orthorhombic SrCa5Mg2 (Immm) | r²SCAN | d ln M/d ln V 1.83 | K 18.1 GPa
ScCo4Sn2Ge4 (I-42m) | r²SCAN | principal component of the electric field gradient at the scandium site 2.22 ×10²¹ V/m² | Sc-site field-gradient asymmetry parameter 0.00 | Sc NQCC (absolute value) 11.8 MHz | highest pure quadrupole resonance frequency of scandium 2.53 MHz | principal component of the electric field gradient at the cobalt site -2.32 ×10²¹ V/m² | Co-site field-gradient asymmetry parameter 0.41
Y2CoGe3 (Cm) | r²SCAN | imaginary dielectric function ε2 (interband only) at 0.5 eV 54 | imaginary dielectric function ε2 (interband only) at 0.75 eV 45 | imaginary dielectric function ε2 (interband only) at 1 eV 35 | imaginary dielectric function ε2 (interband only) at 1.25 eV 26 | imaginary dielectric function ε2 (interband only) at 1.5 eV 29 | imaginary dielectric function ε2 (interband only) at 2 eV 21
hexagonal ZrNb4S8 (P6_3/mmc) | HSE | theoretical band-gap energy 0.2 eV